DFT results

According to r²SCAN, a Ga atom (bonded to 4 O; 3.13 Å from the defect) at an O vacancy holding two H (charge +2; as one H on metal and a hydroxyl; the missing O was bonded to 2 Ga and 1 Zn; nearest metals Zn at 1.7 Å, Ga at 1.8 Å, Ga at 3.0 Å, Ga at 3.1 Å and Ga at 3.6 Å) in amorphous Ga-Zn oxide (Ga:Zn = 1:1) (remark: such values missed their lab check; a learned potential made the glass; includes a lasting rearrangement of the glass) has a ⁷¹Ga NMR quadrupolar coupling parameter C_Q of -22.5 MHz and an asymmetry parameter of the nuclear quadrupole interaction of 0.72.
According to HSE06 on r²SCAN geometries, a Ga atom (bonded to 5 O at 1.87 to 2.11 Å) in amorphous In-Ga oxide (In:Ga = 1:5) (defect-free, quenched sample 5) (remark: such values missed their lab check; a learned potential made the glass; the sign means little, as η is near 1) has a ⁷¹Ga NMR quadrupolar coupling parameter C_Q of 14.5 MHz.
At the HSE06 on r²SCAN geometries level, a Ga atom (bonded to 5 O at 1.85 to 2.07 Å) in amorphous Ga-Zn oxide (Ga:Zn = 2:1) (defect-free, quenched sample 3) (remark: such values missed their lab check; a learned potential made the glass) shows a ⁷¹Ga NMR quadrupolar coupling parameter C_Q of 19.9 MHz.
At the HSE06 on r²SCAN geometries level, a Ga atom (bonded to 4 O at 1.81 to 1.92 Å) (the lower in coupling of 2 such) in non-crystalline In–Ga–Zn oxide with [In]:[Ga]:[Zn] = 2:3:1 (pristine, quenched model 8) (remark: such values missed their lab check; a learned potential made the glass) shows a ⁷¹Ga NMR quadrupolar coupling parameter C_Q of 22.9 MHz.
At the r²SCAN level, a Ga atom (bonded to 4 O at 1.82 to 1.92 Å) (the lower in coupling of 2 such) in amorphous In-Ga-O with In:Ga = 1:2 (pristine, quenched model 6) (remark: such values missed their lab check; a learned potential made the glass) shows a ⁷¹Ga NMR quadrupolar coupling parameter C_Q of 10.1 MHz and an asymmetry parameter of the nuclear quadrupole interaction of 0.52.
According to r²SCAN, a Ga atom (bonded to 4 O; 3.31 Å from the defect) at an O vacancy holding one H (charge +1; as H on metal; the missing O was bonded to 2 In, 1 Ga and 1 Zn; nearest metals In at 2.0 Å, Zn at 2.1 Å, In at 2.4 Å, Ga at 3.0 Å and Ga at 3.3 Å) in non-crystalline In–Ga–Zn oxide with [In]:[Ga]:[Zn] = 1:3:2 (remark: such values missed their lab check; a learned potential made the glass) has a ⁷¹Ga NMR quadrupolar coupling parameter C_Q of -14.7 MHz and an asymmetry parameter of the nuclear quadrupole interaction of 0.02.
At the r²SCAN level, a Ga atom (bonded to 4 O at 1.84 to 1.88 Å) in amorphous Ga-Zn-O with Ga:Zn = 5:1 (pristine, quenched model 5) (remark: such values missed their lab check; a learned potential made the glass) shows a ⁷¹Ga NMR quadrupolar coupling parameter C_Q of -11.2 MHz and an asymmetry parameter of the nuclear quadrupole interaction of 0.66.
According to HSE06 on r²SCAN geometries, a Ga atom (bonded to 5 O; 3.65 Å from the defect) at an O vacancy (charge 0; the missing O was bonded to 3 Ga; nearest metals Ga at 1.5 Å, Ga at 1.7 Å, Ga at 2.5 Å, Ga at 3.3 Å and Ga at 3.5 Å) in non-crystalline In–Ga–Zn oxide with [In]:[Ga]:[Zn] = 1:4:1 (remark: such values missed their lab check; a learned potential made the glass) has a ⁷¹Ga NMR quadrupolar coupling parameter C_Q of -16.3 MHz.
At the HSE06 on r²SCAN geometries level, a Ga atom (bonded to 5 O; 2.81 Å from the defect) at interstitial H (charge -1; as a hydroxyl; nearest metals Ga at 2.4 Å, Ga at 2.5 Å, Ga at 2.7 Å, Ga at 2.7 Å and Ga at 2.8 Å) in Ga2O3 with an amorphous structure (remark: such values missed their lab check; a learned potential made the glass; metals trap two of the electrons) shows a ⁷¹Ga NMR quadrupolar coupling parameter C_Q of 20.5 MHz.
According to r²SCAN, a Ga atom (bonded to 4 O at 1.82 to 1.89 Å) in non-crystalline In–Ga–Zn oxide with [In]:[Ga]:[Zn] = 1:2:1 (pristine, quenched model 5) (remark: such values missed their lab check; a learned potential made the glass) has a ⁷¹Ga NMR quadrupolar coupling parameter C_Q of 19.7 MHz and an asymmetry parameter of the nuclear quadrupole interaction of 0.18.
According to HSE06 on r²SCAN geometries, a Ga atom (bonded to 5 O; 3.90 Å from the defect) at an O vacancy holding one H (charge +1; as H on metal; the missing O was bonded to 2 Ga and 1 Zn; nearest metals Zn at 1.9 Å, Ga at 2.0 Å, Ga at 2.4 Å, Zn at 3.2 Å and Ga at 3.3 Å) in amorphous Ga-Zn-O with Ga:Zn = 1:2 (remark: such values missed their lab check; a learned potential made the glass) has a ⁷¹Ga NMR quadrupolar coupling parameter C_Q of -20.8 MHz.
According to LAK on r²SCAN geometries, a Ga atom (bonded to 4 O; 2.49 Å from the defect) at an O vacancy (charge +2; the missing O was bonded to 1 In, 1 Ga and 2 Zn; nearest metals Zn at 2.2 Å, Zn at 2.4 Å, Ga at 2.5 Å, In at 2.6 Å and Ga at 3.5 Å) in InGaZnO4 with an amorphous structure (remark: such values missed their lab check; a learned potential made the glass; the sign means little, as η is near 1) has a ⁷¹Ga NMR quadrupolar coupling parameter C_Q of -16.9 MHz.